First-principles data

PBEsol on r2SCAN geometries run on aluminum (space group Fm-3m), Cu solute (remark: the same calculation in r2SCAN missed its lab check on differences between solutes) finished: equilibrium activation enthalpy of vacancy-assisted diffusion, with its most stable site as the zero of energy = 1.31 eV
PBEsol on r2SCAN geometries run on tungsten (space group Im-3m), Bi solute (remark: the same calculation in r2SCAN missed its lab check on differences between solutes) finished: equilibrium activation enthalpy of vacancy-assisted diffusion, with its most stable site as the zero of energy = 4.59 eV
DFT (r2SCAN) run on hafnium (space group P63/mmc), In solute (remark: this method missed its lab check on differences between solutes) finished: equilibrium activation enthalpy of vacancy-assisted diffusion, with its most stable site as the zero of energy = 3.50 eV
PBEsol on r2SCAN geometries run on gold (space group Fm-3m), Al solute (remark: the same calculation in r2SCAN missed its lab check on differences between solutes) finished: equilibrium activation enthalpy of vacancy-assisted diffusion, with its most stable site as the zero of energy = 1.10 eV
RPBE on r2SCAN geometries run on rhenium (space group P63/mmc), Li solute (remark: the same calculation in r2SCAN missed its lab check on differences between solutes) finished: equilibrium activation enthalpy of vacancy-assisted diffusion, with its most stable site as the zero of energy = 4.59 eV